orthorhombic dimolybdenum carbide, r2SCAN-relaxed structure, a < c < b by r2SCAN + Boltzmann transport with a constant relaxation time (remark: this method missed its lab check on Hall coefficients for a constant mean free path) -> ordinary low-field Hall coefficient RH for B ∥ a at 295 K (negative for electrons) -3.54 ×10⁻¹⁰ m³/C, ordinary Hall coefficient for B ∥ b and ωcτ ≪ 1 at 295 K (RH < 0 for electrons) 0.021 ×10⁻¹⁰ m³/C, low-field ordinary Hall coefficient RH at 295 K for B ∥ c -2.65 ×10⁻¹⁰ m³/C, 295 K ordinary Hall coeff. (low field, avg. over directions, − for electrons, + for holes) -2.06 ×10⁻¹⁰ m³/C
tetragonal titanium trialuminide [#139], C trapped at a vacancy of Ti, C with 4 Al and 1 Ti neighbors, incl. vacancy formation, μ_C from CH4 with H2 released, μ_Ti from pure Ti by PBEsol on rescaled r2SCAN geometries (remark: not checked against measurements; a site further from the vacancy may bind it more) -> E_sol (no ZPE) 4.78 eV, heat of solution with the ZPE correction calculated in r2SCAN 4.23 eV
gas-phase dissociative electron attachment e⁻ + AsCl2(OEt) → AsCl(OEt) + Cl⁻ by r2SCAN-D4//ωB97X-D3(BJ) (remark: not checked against measurements) -> thermochemical threshold Eth(0 K) -0.15 eV
Pca2₁ Hf0.5Zr0.5O2 with 18.8% Dy on cation sites, compensated by vacancies on 4.69% of O sites, fully relaxed (zero stress), one Hf13Zr13Dy6O61 SQS realization, single ferroelectric domain, Voigt axes 1 ∥ long lattice vector and 3 ∥ P counted from fluorite by r2SCAN+rVV10 (remark: the polar phase is strongly distorted; a more distorted form of the stress-free polar phase is lower) -> clamped-ion elastic stiffness C33 422 GPa
rhombohedral LN [#161], Li-site Ni, chemical potentials referenced to the elemental phases by rev-vdW-DF2 with HSE06 band edges (remark: not checked against measurements) -> E_form (EF at midgap) 2.54 eV, most stable charge state with the Fermi level at midgap 1 e
O vacancy near the interface of a SiO2 layer on the polar faces of GaN, 1.8 Å into the amorphous SiO2 from interface 2, the N face, (000-1), of GaN against SiO2, at a site bonded to 1 Ga + 1 Si by HISS (remark: one site in one model; the defect moves or rebonds away from this site; not converged with the cell's size; the same calculation in HSE06 missed its lab check) -> effective correlation energy U_eff at charge state +1 -1.44 eV
Si(110), with one H on each top Si atom, aniline adsorbed, 1.25 nm² cell, gas at 10 Pa by transition-state theory on HSE06-D3(BJ)//r2SCAN+rVV10 (remark: not checked against measurements) -> log10(equilibrium coverage) of the molecularly adsorbed species at 250 °C, as a fraction of sites and with reactions neglected -7.6
amorphous In-Ga-Zn-O (In:Ga:Zn = 4:2:3), Zn atom (bonded to 3 O and 1 H; to 4 O without the defect; 1.78 Å from the defect) at an O vacancy holding one H (charge -1; as H on metal; the missing O was bonded to 2 In and 2 Zn; nearest metals Zn at 1.8 Å, Zn at 1.9 Å, In at 2.1 Å, In at 2.5 Å and Zn at 3.6 Å) by r²SCAN (remark: not checked against measurements; a learned potential made the glass; it may ionize in a larger cell; metals trap two of the electrons, and in HSE06 such forms are almost never as stable as charge +1; without the cell's charged background, about 0.2 eV higher per unit of positive charge; with the core hole its sign may differ) -> initial-state Zn 1s core-level binding energy shift relative to the Zn average in the defect-free film 0.45 eV, initial-state contribution to the Zn 1s binding energy shift, referenced to the same atom with no defect present 0.51 eV
pair of neutral Mo and Ir atoms in vacuum, unrestricted formalism, lowest electronic state obtained by scalar-relativistic r2SCAN -> spin-squared expectation value ⟨S²⟩ at 0.35 Å 1.76, spin-squared expectation value ⟨S²⟩ at 0.4 Å 0.97, spin-squared expectation value ⟨S²⟩ at 0.45 Å 3.77, spin-squared expectation value ⟨S²⟩ at 0.5 Å 8.75, spin-squared expectation value ⟨S²⟩ at 0.6 Å 8.75, spin-squared expectation value ⟨S²⟩ at 0.7 Å 8.75
the reaction chd* → cyclo[CH2CHCHCHCHCH]* + H* on Mo(321), chd: 1,3-cyclohexadiene by optB88-vdW//rev-vdW-DF2 (remark: not checked against measurements) -> reaction energy with each species adsorbed separately -0.44 eV
Ge dangling bond bonded to two Si atoms and one Ge atom near the interface between SiO2 and fully relaxed Si0.5Ge0.5(001), depth in Si0.5Ge0.5 = 0.5 Å, relative to interface 2 by HSE06 (remark: one site in one model; this method failed its lab check on Si and SiC) -> effective correlation energy U_eff at charge state 0 0.62 eV
gas-phase reaction Zr(MeCp)2Me(OMe) + H2O → Zr(MeCp)2(OH)(OMe) + CH4 by PBE0-D3(BJ) (remark: not checked against measurements; the barrier from the reactants' complex may be much higher) -> single-step enthalpy of the transition state relative to separated reactants at 298 K 39.4 kJ/mol, ΔS^‡ of the elementary step at 298 K and 1 bar, vs. separated reactants -170 J/(mol K)
Mg+Zr co-substituted GaN in the zinc blende structure (cation site fractions: Mg 4.17%, Zr 4.17%), σ = 0, single SQS configuration, Ga44Mg2Zr2N48 by r2SCAN+rVV10 (remark: not checked against measurements) -> lattice constant a 4.519 Å
first transition state in the aqueous cleavage of the Si-O bond of SiH2(OH)-OSiH3 (a cluster model of hydrogen silsesquioxane) by F⁻, 3 further explicit waters, etchant at 1 mol/L, associative path; at this point: Si-F forms by ωB97M-V/SMD//B3LYP-D4 -> Wiberg bond index of the Si–O bond to the leaving group 0.65, IAO net charge q(Si) of the central atom 1.39 e, IAO charge on the leaving O -1.04 e, Wiberg index for the partially formed Si-F bond 0.15
one C atom filling a single W vacancy 1.2 Å beneath the Si-terminated (112) facet of tetragonal-phase WSi2, C shifts off the site during geometry optimization by r2SCAN+rVV10 on rescaled rev-vdW-DF2 geometries (remark: the same calculation in rev-vdW-DF2 missed its lab check on pure metals; a host atom moved far off its site; metastable, as a structure with a displaced host atom lies lower) -> substitutional incorporation energy (C supplied by gaseous CH4 minus 2 H2, displaced W going to crystalline W) 5.07 eV
tetragonal copper dialuminide [#140], O trapped at a vacancy of Cu, O adjacent to 4 Al by r²SCAN (remark: not checked against measurements) -> binding energy of interstitial oxygen to the vacancy excluding ZPE (positive for attraction) 0.12 eV, vacancy trapping energy of interstitial oxygen with zero-point correction (positive when trapping is favorable) 0.13 eV
SiClBr⁻(g) → SiBr(g) + Cl⁻(g) by ωB97M-V//ωB97X-D3(BJ) (remark: not checked against measurements) -> dissociation energy at 0 K 2.12 eV
SiCl3OCH3 adsorbed on Si-terminated NbSi2(10-12) by optB88-vdW//rev-vdW-DF2 (remark: the same calculation in rev-vdW-DF2 missed its lab check on binding energies) -> ΔG_ads (harmonic approximation, 200 °C, 10 Pa) 0.66 eV, ΔG_ads (harmonic approximation, 300 °C, 10 Pa) 0.92 eV, ΔG_ads (harmonic approximation, 400 °C, 10 Pa) 1.17 eV
InGaZnO4 in the amorphous phase, O atom (neighbours Ga at 1.85 Å (which has 4 O), In at 2.15 Å (6 O), In at 2.37 Å (4 O), In at 2.44 Å (4 O); 3.06 Å from the defect) at an O vacancy (charge 0; the missing O was bonded to 2 In and 1 Zn; nearest metals In at 1.7 Å, In at 2.0 Å, Zn at 2.6 Å, Ga at 3.4 Å and Ga at 3.7 Å) by r2SCAN with a full core hole (remark: such values missed their lab check; a learned potential made the glass) -> E_onset(with defect) − E_onset(without defect) for the same atom's O K-edge absorption -0.69 eV, change in oxygen K-edge X-ray absorption centroid energy from that of the same atom without the defect 0.03 eV
eta2-CuAl [#12] by HSE06 (remark: not checked against measurements) -> resistivity–mean free path product ρλ, xx component along a, constant-λ approximation 14.9 ×10⁻¹⁶ Ω m², resistivity–mean free path product ρλ, yy component along b, constant-λ approximation 10.8 ×10⁻¹⁶ Ω m², zz component of resistivity times mean free path, constant-mean-free-path approximation 12.1 ×10⁻¹⁶ Ω m², ρλ product (constant mean free path), xz 1.93 ×10⁻¹⁶ Ω m², orientation-averaged ρ₀λ figure of merit in the constant-mean-free-path approximation 12.2 ×10⁻¹⁶ Ω m²
amorphous HfO2 film surface with an areal OH density of 6.7/nm², reaction O-H* + hexyne → O-(hexyne·H)* (hexyne = 3-hexyne), 1.19 nm² supercell, gas pressure 10 Pa by transition-state theory on optB88-vdW//r2SCAN+rVV10 (remark: r2SCAN+rVV10 missed its lab check on sticking probabilities; a lower path may exist; one patch of a glass that a learned potential made) -> log₁₀ of the net reaction rate per surface site (s⁻¹) at 150 °C, side reactions ignored -10.8, log₁₀ of the net reaction rate per surface site (s⁻¹) at 250 °C, side reactions ignored -9.1, log₁₀ of the net reaction rate per surface site (s⁻¹) at 350 °C, side reactions ignored -7.9, log₁₀ of the net reaction rate per surface site (s⁻¹) at 450 °C, side reactions ignored -7.1
tetragonal vanadium trialuminide [#139], (103) surface, outer planes as cut: V/Al/Al/Al at depths of 0.0/0.6/1.1/1.7 Å, axes: 3.8 × 3.8 × 8.3 Å by optB88-vdW//rev-vdW-DF2 (remark: not checked against measurements) -> surface formation energy (at mid-range chemical potentials) 2.53 J m-2
interstitial Na atom in sp²-bonded a-BN, Fermi level at the middle of the band gap by r2SCAN+rVV10 on r2SCAN geometries (remark: not checked against measurements; the glass is a bond-switching model) -> lowest-energy charge state 1 e
interstitial H near the interface of SiO2 on the polar faces of 4H-SiC, 2.4 Å into the 4H-SiC from interface 2, the C face, (000-1), of 4H-SiC against SiO2, bonded to 1 C + 1 Si at charge +1, bonded to 1 C at charge -1 by HSE06 (remark: one site in one model) -> total spin magnetic moment (q = 0) 1 μB, shortest interatomic distance from the H atom to a bonded neighbour, C, charge state 0 1.08 Å, IAO charge of the H atom, charge state 0 0.16 e, maximum Hirshfeld spin moment on a single atom (C), charge state 0 0.59 μB